r2SCAN0 gives LiBaCl3 (Pnma) (remark: the crystal is unstable) a width of the voltage window against Li of 4.16 V.